Within PBEsol, CaMgAl4 (F-43m) is found to have a lattice parameter along the a axis of 7.807 Å, a calculated density of 2.405 g/cm³ and a nearest-neighbor distance averaged over all atoms of 2.918 Å.